Computed values

When tetragonal Ge₂NpRh₂ (space group I4/mmm, tetragonal) is calculated with DFT-HSE06, the net moment is 0.84 μB per atom.
When Zr4LiC2Bi (space group P-6m2) is calculated with MACE-MPA-0 (machine-learned potential), the energy of formation is -0.54 eV per atom.
We ran DFT-HSE06 on tetragonal Al₄Cu₃GeLa₂ (space group P4̄m2, tetragonal) (fixed La₂Au₃Al₄Ge cell) and found that its density of states within about 0.2 eV of the Fermi level is 0.335 states/eV per atom.
We ran MACE-MPA-0 (machine-learned potential) on PuZn2 (space group Fd-3m) and found that its shear modulus (Hill average) is 32.98 GPa, its Young's modulus (Hill average) is 86.17 GPa, its elastic constant C11 is 135.9 GPa, its elastic constant C12 is 43.36 GPa, its elastic constant C44 is 26.22 GPa and its Poisson's ratio (Hill average) is 0.306.
We ran AM05 on cubic AlBr₆Mg (space group Fm3̄m, cubic) and found that its density of states within about 0.2 eV of the Fermi level is 0.740 states/eV per atom, its shear modulus (Hill average) is 11.74 GPa, its Young's modulus (Hill average) is 31.18 GPa, its elastic constant C11 is 69.53 GPa, its elastic constant C12 is 10.62 GPa and its elastic constant C44 is 5.62 GPa.
When trigonal GeO₆TaY (space group P312, trigonal) (biaxial ε∥ = -3%, (0001) plane) is calculated with DFT-HSE06, the onset of strong absorption (10 per μm) is 6.059 eV, the reflectance at 589 nm is 10.85 %, the refractive index at 589 nm is 1.983, the extinction coefficient at 589 nm is 0.000, the refractive index at 193 nm is 2.829 and the extinction coefficient at 193 nm is 0.542.
When TiRuO3 (space group R3c) is calculated with ωB97X, the calculated smallest direct gap is 5.913 eV.
When tetragonal AuIrNi₆ (space group P4/mmm, tetragonal) is calculated with DFT (LDA) (remark: doubtful: it includes the strain energy of another functional's geometry), the energy of formation is 0.06 eV per atom.
We ran rVV10 on tetragonal Ge₂Ni₂Np (space group I4/mmm, tetragonal) (remark: not the ground state) and found that its energy of formation is -0.39 eV per atom.
We ran r2SCAN+rVV10 on MgTiN2 (space group P3m1) (remark: doubtful: it includes the strain energy of another functional's geometry) and found that its energy of formation is -1.52 eV per atom.
When monoclinic O₆Ta₂Ti (space group C2/m, monoclinic) (C2/m-type order, 33% pairs of dissimilar atoms) is calculated with MACE-MPA-0 (machine-learned potential), the volume is 11.7 Å³ per atom.
When tetragonal Al₃CrNi₂ (space group P4/mmm, tetragonal) (biaxial ε∥ = +2%, (001) plane) is calculated with DFT-r2SCAN (remark: not the ground state), the strain normal to the (001) plane is -3.117 %.
When monoclinic AsCl₂FO (space group P2₁/c, monoclinic) is calculated with SevenNet-l3i5 (machine-learned potential) (remark: doubtful: it includes the strain energy of another functional's geometry), the energy of formation is -0.99 eV per atom.
When cubic CoRu₂Sb (space group Fm3̄m, cubic) is calculated with v2-sregTM, the net moment is 0.51 μB per atom.
When trigonal BaO₆RuTi (space group P3̄1m, trigonal) is calculated with DFT-r2SCAN, the density of states within about 0.4 eV of the Fermi level is 0.770 states/eV per atom.
When orthorhombic HfMoTa₄ (space group Amm2, orthorhombic) is calculated with PBEsol+DMFT, the largest lasting moment of a d shell in the paramagnet is 0.125 μB, the largest instantaneous moment of a d shell is 1.734 μB and the mass enhancement of the quasiparticles is 1.014.